{"formula": "Zn3Pb3S2Te4", "sg": "P4mm, #99", "xc": "PET-OMat-S (machine-learned potential)", "formation energy [eV/atom]": -0.24}
{"formula": "Mg3Hg2Se5", "sg": "I-4m2", "xc": "HSE06", "formation energy [eV/atom]": -0.97}